Compound, Space group, Functional, Unscreened intraband plasma energy [eV], Lowest plasmon energy [eV], Plasmonic figure of merit −ε′/ε″ at 633 nm, Solar energy absorption of an opaque layer [%], Visible light transmittance of a 10 nm film [%], Mean interband ε″ (800–2500 nm)
La-Mg compound La6Mg23, Fm-3m, r2SCAN, 1.99, 10.52, 0.81, 31, 27, 56